First-principles data

Q: What does HSE06 give for SrMg$_3$Cd$_2$ (space group P6/mmm) (remark: doubtful: it includes the strain energy of another functional's geometry)?
A: The enthalpy of formation is -0.19 eV atom⁻¹.

Q: What does LDA give for SrCaMgAsP (space group Cmc2$_1$)?
A: The enthalpy of formation is -1.15 eV atom⁻¹.

Q: What does r2SCAN-L give for ZrZnAg2 (space group I-4m2)?
A: The enthalpy of formation is -0.06 eV atom⁻¹.

Task: estimate the OFR2 result for Zr2ZnIn (space group P4/mmm).
Answer: volume per atom 19.6 Å³/atom